At the HSE06 level, interstitial F in a TiN(001)/m-ZrO2(010)/TiN(001) stack (1.9 Å from the outermost atomic plane of the electrode at interface 1, 9.2×10¹³ cm⁻²) (remark: one site in one model; the defect moves or rebonds away from this site) shows a number of Bader electrons that the electrode gains from the defect of -0.41 and a Bader charge of the F atom of -0.81 e.

At the LAK level, an O vacancy in a stack of monoclinic HfO2(001) between TiN(111) electrodes (4.5 Å from the electrode's outer plane at interface 1, in the monoclinic HfO2, at a site bonded to 3 Hf, 6.3×10¹³ per cm²) (remark: one site in one model) shows a number of Bader electrons that the electrode gains from the defect of 0.03.

According to HSE06, O vacancy in amorphous HfO2 stack with Pt(111) electrodes (N = 9.9×10¹³ cm⁻², a-HfO2 site coordinated to 4 Hf, 3.7 Å from the electrode's outermost plane at interface 2) (remark: one site in one model; includes another atom's leaving its site; run without spin) has a number of Bader electrons that the electrode gains from the defect of 0.81 and a shortest distance across the vacancy, Hf-Hf of 3.86 Å.

According to HSE06, H interstitial in a TaN(001)/monoclinic HfO2(001)/TaN(001) stack (1.8 Å from the outermost atomic plane of the electrode at interface 1, 7.5×10¹³ cm⁻²) (remark: one site in one model) has a number of Bader electrons that the electrode gains from the defect of -0.16 and a Bader charge of the H atom of -0.62 e.

According to r2SCAN, V_O in TiN(111)/o-Hf0.5Zr0.5O2/TiN(111) with 5.6 excess O/nm² ((1 Hf, 2 Zr)-coordinated site in the orthorhombic Hf0.5Zr0.5O2 film, 3.8 Å off the outer plane of electrode atoms at interface no. 2, 6.3×10¹³ defects per cm²) (remark: one site in one model) has a number of Bader electrons that the electrode gains from the defect of 0.00 and a shortest distance across the vacancy, Zr-Zr of 3.41 Å.